Computed values

| formula | space group | case | theory | average volume per atom [A^3/atom] |
|---|---|---|---|---|
| HgCd₃SeTe₃ | P3m1 | - | PET-OMat-S (machine-learned potential) | 35 |
| BaIrPtO6 | P312 | +0.5% biaxial strain in the (0001) plane | HSE06 hybrid DFT | 15 |
| PdCr₂Te₆ | P-31m | - | DFT (PBEsol) | 24 |
| MoMn₂N | R3m | -1% isotropic strain within the (11-20) plane | CHGNet 0.3.0 (machine-learned potential) | 11 |
| ZnMnF₄ | C2/c | - | r2SCAN50 | 11 |
| B2 AlIr | - | +3% axial strain in the [110] direction | SCAN | 13 |
| PdNiInSn | P4mm | -3.6% uniaxial strain along [001] | PET-MAD-S 1.6 (machine-learned potential) | 17 |
| AlNiCoNb | P4/nmm | - | DFT (PBEsol) | 13 |